Computed values

According to HSE06-D3(BJ)//r²SCAN+rVV10, the reaction O-H* + Ru(tmm)(CO)3 → O-Ru(CO)3(tmm·H)* (Ru(tmm)(CO)3 = tricarbonyl(trimethylenemethane)ruthenium) at a full inhibitor layer of (dimethylamino)trimethylsilane (bound by SiMe3(NMe2) + H* → SiC3H9* + C2H7N; 2.8 per nm²), less one molecule per cell, on amorphous SiO2 with 4.1 OH per nm² (1.45 nm² cell) (remark: not checked against measurements; one patch of a glass that a learned potential made; the slab has a lower form) has a transition-state energy referenced to the reactants at infinite separation of 1.17 eV, an energy barrier with respect to the adsorbed state of 1.81 eV, a ΔETS = ETS(with inhibitor) − ETS(without inhibitor), best site on each surface of 1.05 eV and a reaction energy from the separated reactants to the adsorbed products of -0.05 eV.